1. FePt2Cu (P4/mmm), species: O2, start: crystal: DFT (r2SCAN) (remark: the crystal is unstable) energy released on O2 uptake 4.72 eV per molecule
2. CuFeSe2 (P1): r2SCAN+rVV10 enthalpy of formation -0.3 eV/atom
3. CoMn2O5 (Cc): r2SCAN+U ρ 5.03 g/cm3, E_hull (compound itself excluded from the hull) 13 meV per atom
4. Mg2MnVO4 (Pmma): r2SCAN+U compression modulus 168 GPa
5. ZrV2O6 (C2/m): r2SCAN+U ρ 4.74 g/cm3, E_hull (compound itself excluded from the hull) 64 meV per atom
6. GdAl22O34 (P-1): DFT (r2SCAN) site magnetic moment (max.) 7.13 μ_B, net magnetization 0.00 T, energy of the lowest non-ferromagnetic order relative to the ferromagnetic state -28 meV per magnetic atom
7. Ni2V2O7 (P21/c): r2SCAN+U ρ 4.40 g/cm3, E_hull (compound itself excluded from the hull) -5 meV per atom
8. Mg3TaO5 (P2/c): DFT (r2SCAN) ρ 5.87 g/cm3, E_hull (compound itself excluded from the hull) 79 meV per atom, atomization energy per atom 5.94 eV/atom
9. MnCoAs(11-21) surface (P-62m): DFT (r2SCAN) surface energy 1.0 J/m2
10. Zr2Nb4Mn7 (R-3m): DFT (PBEsol) ρ 8.49 g/cm3, E_hull (compound itself excluded from the hull) 22 meV per atom, N(E_F) 1.27 per eV per atom
11. Sr3V2MoGe3 (Pmma): DFT (r2SCAN) (remark: the magnetic order is undecided) net magnetization 0.0 μB/atom
12. SrO2 (C2/c): hybrid DFT (HSE06) theoretical band gap E_g 5.2 eV
13. Cr2MoO7 (Cm): DFT (r2SCAN) (remark: the magnetic order is undecided) net magnetization 0.0 μB/atom
14. Cu3SnO4 (P1): r2SCAN+rVV10 enthalpy of formation -1.1 eV/atom
15. Cs5Ag5ZnAs4 (P2/m): r2SCAN+rVV10 mean atomic volume 34 Å^3/atom
16. Hf3V6MnAl2 (P3m1), double counting: fixed, bands: r2scan, kelvin: 600: r2SCAN+DMFT at 600 K with a fixed double counting, paramagnetic charge gap of the paramagnetic DMFT solution 0.0 eV, long-lived local magnetic moment (DMFT) 2.65 μ_B, DMFT instantaneous local magnetic moment 3.15 μ_B
17. LaPtNbO6 (P21/m): DFT (r2SCAN) theoretical band gap E_g 2.2 eV
18. GeV2O7 (C2/c): DFT (r2SCAN) mean atomic volume 10 Å^3/atom
19. W4Fe2Ge (P4/nmm): DFT (r2SCAN) mean atomic volume 15 Å^3/atom
20. CoNi3Be4 (Cmmm): DFT (r2SCAN) compression modulus 204 GPa
21. SnV3O8 (P1): r2SCAN+U mean atomic volume 10 Å^3/atom
22. La3GaO6 (Cmc21), no spin: DFT (r2SCAN) ρ 6.12 g/cm3, atomization energy per atom 6.51 eV/atom
23. beta-Ga2O3 (C2/m): hybrid DFT (HSE06) theoretical band gap E_g 4.2 eV [measured: band gap 4.9 eV (direct)]
24. γ-MoC(11-20) surface: DFT (r2SCAN) workfunction 4.2 eV [measured: MoC (phase not stated): work function 3.8 eV]